DFT results

| formula | symmetry | functional | DOS within ~0.2 eV of E_F [states/eV per atom] |
|---|---|---|---|
| W2NbTaC2 | Pm, monoclinic | HSE06 hybrid DFT | 0.330 |
| Ba2Ag2In | Immm | r2SCAN+SOC | 0.652 |